[r2SCAN] amorphous 1:1:4 indium-gallium-zinc oxide, Zn atom (neighbours O at 1.93, 1.97 and 2.03 Å; nearest metal Zn at 2.89 Å; 1.68 Å from the defect) with the most spin in its sphere at an O vacancy (charge +1; the missing O was bonded to 1 In and 3 Zn; nearest metals Zn at 1.7 Å, Zn at 1.9 Å, In at 2.1 Å, Zn at 2.5 Å and Ga at 3.6 Å) (remark: a learned potential made the glass; it may ionize in a larger cell; this form is never the stable one in HSE06): net s spin on the atom (in its PAW sphere) = 0.051 electrons, net p spin on the atom (in its PAW sphere) = 0.042 electrons, net d spin on the atom (in its PAW sphere) = 0.010 electrons
[LAK on r²SCAN geometries] a-InGaZnO4, O atom (neighbours Ga at 1.89 Å (which has 5 O), In at 2.04 Å (4 O), In at 2.25 Å (6 O); 4.06 Å from the defect) at an O vacancy holding one H (charge 0; as H on metal; the missing O was bonded to 1 In and 3 Zn; nearest metals Zn at 1.7 Å, Zn at 1.9 Å, Zn at 2.6 Å, In at 2.7 Å and Ga at 3.2 Å) (remark: a learned potential made the glass; this form is never the stable one in HSE06): net s spin on the atom (in its PAW sphere) = 0.006 electrons, net p spin on the atom (in its PAW sphere) = 0.123 electrons
[HSE06 on r²SCAN geometries] amorphous gallium zinc oxide with an atomic Ga:Zn ratio of 1:5, H atom (neighbours Zn at 1.72 Å (which has 3 O); nearest O at 2.41 and 2.43 Å) with the most spin in its sphere at an O vacancy holding two H (charge +1; as two H on metals; the missing O was bonded to 2 Ga and 1 Zn; nearest metals Ga at 1.7 Å, Zn at 1.8 Å, Ga at 2.9 Å, Zn at 3.5 Å and Zn at 3.5 Å) (remark: a learned potential made the glass; this form is never the stable one in HSE06): net s spin on the atom (in its PAW sphere) = 0.249 electrons
[r2SCAN] amorphous Ga-Zn oxide (Ga:Zn = 1:2), O atom (neighbours Ga at 1.83 Å (which has 3 O), Zn at 1.93 Å (4 O), Zn at 1.96 Å (4 O); 2.92 Å from the defect) at an O vacancy (charge +1; the missing O was bonded to 1 Ga and 3 Zn; nearest metals Ga at 2.0 Å, Zn at 2.2 Å, Zn at 2.3 Å, Zn at 2.7 Å and Zn at 3.3 Å) (remark: a learned potential made the glass; this form is never the stable one in HSE06): net s spin on the atom (in its PAW sphere) = 0.007 electrons, net p spin on the atom (in its PAW sphere) = 0.077 electrons
[r2SCAN] amorphous indium zinc oxide with an atomic In:Zn ratio of 1:5, In atom (neighbours O at 2.10, 2.13, 2.18, 2.25 and 2.30 Å; H at 2.05 Å; nearest metal Zn at 2.72 Å; 2.05 Å from the defect) at interstitial H (charge 0; as H on metal; nearest metals Zn at 1.8 Å, In at 2.0 Å, Zn at 2.8 Å, Zn at 2.9 Å and Zn at 3.0 Å) (remark: a learned potential made the glass; the structure isn't a minimum in HSE06; this form is never the stable one in HSE06): net s spin on the atom (in its PAW sphere) = -0.007 electrons, net p spin on the atom (in its PAW sphere) = 0.012 electrons, net d spin on the atom (in its PAW sphere) = 0.016 electrons
[r2SCAN] amorphous indium gallium oxide with an atomic In:Ga ratio of 1:5, Ga atom (neighbours O at 1.90, 1.92, 1.94, 1.95 and 2.02 Å; H at 2.07 Å; nearest metal Ga at 2.90 Å; 2.07 Å from the defect) at interstitial H (charge 0; as H on metal; nearest metals Ga at 2.1 Å, Ga at 2.1 Å, Ga at 2.6 Å, Ga at 3.0 Å and Ga at 3.1 Å) (remark: a learned potential made the glass; this form is never the stable one in HSE06): net s spin on the atom (in its PAW sphere) = -0.007 electrons, net p spin on the atom (in its PAW sphere) = 0.000 electrons, net d spin on the atom (in its PAW sphere) = 0.013 electrons
[LAK on r²SCAN geometries] amorphous indium zinc oxide with an atomic In:Zn ratio of 1:2, Zn atom (neighbours O at 1.96, 1.96, 2.00 and 2.00 Å; H at 1.69 Å; nearest metal Zn at 2.96 Å; 1.69 Å from the defect) at interstitial H (charge 0; as H on metal; nearest metals Zn at 1.7 Å, In at 2.1 Å, In at 2.5 Å, Zn at 2.9 Å and Zn at 3.0 Å) (remark: a learned potential made the glass; the structure isn't a minimum in HSE06; this form is never the stable one in HSE06): net s spin on the atom (in its PAW sphere) = -0.014 electrons, net p spin on the atom (in its PAW sphere) = -0.011 electrons, net d spin on the atom (in its PAW sphere) = 0.101 electrons
[LAK on r²SCAN geometries] amorphous Ga2O3, Ga atom (neighbours O at 1.91, 1.91, 1.93, 1.94 and 2.21 Å; nearest metal Ga at 2.96 Å; 3.76 Å from the defect) at an O vacancy (charge +1; the missing O was bonded to 3 Ga; nearest metals Ga at 1.6 Å, Ga at 1.9 Å, Ga at 2.3 Å, Ga at 3.0 Å and Ga at 3.7 Å) (remark: a learned potential made the glass; this form is never the stable one in HSE06): net s spin on the atom (in its PAW sphere) = 0.003 electrons, net p spin on the atom (in its PAW sphere) = 0.003 electrons, net d spin on the atom (in its PAW sphere) = 0.001 electrons